DFT results

1. Li3AuCl4 (R3m): PET-OMat-S (machine-learned potential) formation enthalpy -1.48 eV atom⁻¹
2. LuAgSe2 (P2/m): DFT-r2SCAN formation enthalpy -1.35 eV atom⁻¹
3. Sc2TiGeN (P4/mmm): DFT-r2SCAN (remark: doubtful: a missing or small moment may come from starting with too little spin, or none) formation enthalpy -1.19 eV atom⁻¹
4. Mg2Sb2S4BrCl (Cm): DFT-HSE06 formation enthalpy -1.02 eV atom⁻¹
5. TiNbNi (I4mm): AM05 formation enthalpy -0.18 eV atom⁻¹
6. HfMoSn (I4mm): DFT-HSE06 formation enthalpy -0.21 eV atom⁻¹
7. Ni2Sn3 (P63/mmc): MS2 formation enthalpy -0.29 eV atom⁻¹
8. GaAl3P3As (Pm): DFT-r2SCAN formation enthalpy -0.65 eV atom⁻¹